Within GLLB-SC, MgCd2HgSe4 in Pmm2, #25 (remark: doubtful) is found to have a directionally averaged hole effective mass (harmonic mean) of 0.291 m_e.